At the LAK level, NbAl (R-3m) shows a calculated bandgap of 0.00 eV.
At the DFT (r2SCAN) level, cubic gallium(III) nitride shows a calculated bandgap of 2.18 eV. In the lab, it shows a band gap of 3.23 eV (cubic, 300 K).
At the HSE03 level, ZnCuMgO<sub>3</sub> (P3m1) (with the lattice vectors of MgCdZnO<sub>3</sub>) shows a calculated bandgap of 0.00 eV.
According to DFT (PBEsol), cattierite (cobalt disulphide) has a calculated bandgap of 0.00 eV. In experiments on CoS2 (Pa-3), the band gap is 0 eV (a metal, no gap).